Simulation summary

1. GaAlSb2 [P-4m2], B on Sb's site, an ordered alloy, with the pure elements as reservoirs: r²SCAN+rVV10 with HSE06 band edges (remark: not checked against measurements) E_form (E_F at midgap) 2.17 eV, equilibrium charge state for a mid-gap Fermi level -2 e